We ran SevenNet-l3i5 (machine-learned potential) on Ti₂Ni₂GeSi [R3m] and found that its volume is 15 Å³/atom.